Calculated properties

formula & symmetry & system & functional & remark & result & measured \\
\hline
CoAl2 & P4/mmm & neutral native cobalt interstitial, 24-atom cell & DFT-LDA & - & density of states within about 0.4 eV of the Fermi energy 0.436 states/eV per atom & - \\
AuAsTe & C2/m & (100) face, 5.9 Å film & HSE06 hybrid DFT & doubtful & density of states within about 0.2 eV of the Fermi energy 0.322 states/eV per atom & - \\
Tl3PO4 & P63 & substitutional antimony impurity at the phosphorus site, 1 in 4 & r2SCAN+SOC & - & computed largest spacing between adjacent energy levels near the Fermi level 2.605 eV; computed energy separation between the highest filled and lowest empty states 2.605 eV & - \\
BeTl2SiTe4 & I-42m & (100) face, 8.3 Å film & DFT (PBEsol) & - & surface energy per unit area 0.20 J/m^2 & - \\
CaMgS2 & Cmcm & (001) face, 16.4 Å film & r2SCAN meta-GGA & - & computed E_gap 3.65 eV & - \\
Y2Pt2In3 & C2/m & (001) face, 13.6 Å film & HSE06 hybrid DFT & - & density of states within about 0.2 eV of the Fermi energy 0.455 states/eV per atom & - \\
Nb4InC2P & P-6m2 & - & r2SCAN meta-GGA & - & formation energy from the elements -0.75 eV per atom & - \\
MgYSn2 & I4/mmm & neutral native tin interstitial, 36-atom cell, from the pure elements & mBEEF & doubtful: it includes the strain energy of another functional's geometry & E_form 1.49 eV & - \\
Na2SnBr4 & Cmmm & In substituting for Sn, 1 in 4 & PBEsol+SOC & - & total magnetization of the cell 1 μB; largest local magnetic moment (spin contribution) 0.346 μB; largest magnitude of the atomic orbital moment μL 0.005 μB & - \\
HfTiSe3Te & P21/m & - & HSE06+D3(BJ) & - & density of states within about 0.4 eV of the Fermi energy 0.202 states/eV per atom & - \\
Au9Sn & C2/m & (100) face, 18.6 Å film & HISS & - & computed E_gap 0.00 eV & - \\
cinnabar-type HgO & - & substitutional arsenic impurity at the mercury site, 1 in 12 & HSE06 hybrid DFT & - & computed largest spacing between adjacent energy levels near the Fermi level 1.883 eV; computed energy separation between the highest filled and lowest empty states 0.000 eV & undoped HgO (montroydite, Pnma): band gap = 1.9 eV \\
SrCd2 & Imma & (110) face, 8.5 Å film & SOGGA & - & surface energy per unit area 0.82 J/m^2 & - \\
RuCo3Cu4Au & Imm2 & - & HSE06 hybrid DFT & doubtful: it includes the strain energy of another functional's geometry & ΔH_mix relative to RuCu4Au4 (I4/mmm) and RuCo4Cu4 (I4/mmm) 7.132 meV atom⁻¹ & - \\
YFeB & P4/nmm & (100) surface, 12.3 Å film & DFT (PBEsol) & - & surface energy per unit area 2.12 J/m^2 & - \\
Pt2Au2Cu3 & P-1 & (100) face, 8.1 Å film & DFT (PBEsol) & - & density of states within about 0.2 eV of the Fermi energy 0.555 states/eV per atom & - \\
Y2CrFe3Co2C2 & Fmmm & - & PET-OMat-S (machine-learned potential) & - & modulus of rigidity (Hill average) 77.85 GPa; polycrystalline Young's modulus (Hill) 199.2 GPa; highest zone-center phonon frequency of the computed cell 573.1 cm⁻¹; ΔH_mix relative to YFe2CoC (P4/mmm) and YCr2CoC (P4/mmm) 2.881 meV atom⁻¹; VRH Poisson's ratio 0.279; polycrystalline longitudinal elastic wave velocity vl 5.928 km/s & - \\
CaYPt2 & P4/mmm & (110) face, 4.9 Å film & DFT (PBEsol) & - & density of states within about 0.2 eV of the Fermi energy 0.506 states/eV per atom & - \\
In4Ga3P6As & R3m & substitutional antimony impurity at the phosphorus site (site 1 of 6), 1 in 18 & HSE06 hybrid DFT & doubtful: it includes the strain energy of another functional's geometry & substitutional energy 0.30 eV & - \\
Ta4W3Mo & Pmmm & Nb substituting for Ta (next to 4 Mo and 4 W), 1 in 16 & DFT (PBEsol) & - & density of states within about 0.4 eV of the Fermi energy 0.761 states/eV per atom & - \\
AgGaS2 & Pna21 & - & SevenNet-0 (machine-learned potential) & - & formation energy from the elements -0.51 eV per atom & AgGaS2 (I-42d): formation enthalpy = -302.8 kJ/mol (298 K, EMF) \\
CaAuZn2Ga & Fmm2 & - & r2SCAN+SOC & - & density of states within about 0.4 eV of the Fermi energy 0.425 states/eV per atom & - \\
Sb3Se4 & R-3m & - & rVV10 & - & density of states within about 0.2 eV of the Fermi energy 0.475 states/eV per atom & - \\
Ni5Zn2As & I4/mmm & (100) face, 3.6 Å film & r2SCAN meta-GGA & - & workfunction 4.69 eV & - \\
NbWO5 & C2/c & - & r2SCAN meta-GGA & - & formation energy from the elements -2.47 eV per atom & - \\
SrTeO4 & C2/c & - & DFT (PBEsol) & - & shortest interatomic distance d_min 1.851 angstrom & - \\
Ca4Ta4SO13 & P1 & close pair & sX-LDA & doubtful: it includes the strain energy of another functional's geometry & pair interaction energy (negative = attractive) -0.635 eV & - \\
AuPb3 & I-42m & - & DFT (PBEsol) & - & a-axis length 11.98 angstrom; c lattice constant 5.916 angstrom; theoretical density 12.81 g/cm3; mean distance to the closest neighbouring atom 3.002 angstrom; shortest interatomic distance d_min 2.989 angstrom & a = 11.958, c = 5.878 Å (tetragonal, diffraction), density = 12.8 g/cm³ (tetragonal) \\
Ga3AlN3P & Pm & neutral native nitrogen interstitial, 32-atom cell & DFT (PBEsol) & doubtful: the moment doesn't fit the electron count, so bands are partly filled on this k-mesh & computed largest spacing between adjacent energy levels near the Fermi level 0.521 eV; computed energy separation between the highest filled and lowest empty states 0.000 eV & - \\
Pb4Sn3S6Se & Cm & Cd substituting for Pb (site 1 of 4), 1 in 12 & MACE-MPA-0 (machine-learned potential) & - & substitutional energy 0.20 eV & - \\
Ti3Nb2Ru5 & P4/mmm & (101) face, 12.0 Å film & HSE06 hybrid DFT & - & workfunction 3.56 eV & - \\
Ba4Sb3 & I-43d & Cs substituting for Ba, 1 in 16 & DFT-LDA & doubtful: it includes the strain energy of another functional's geometry & substitutional energy 1.93 eV & - \\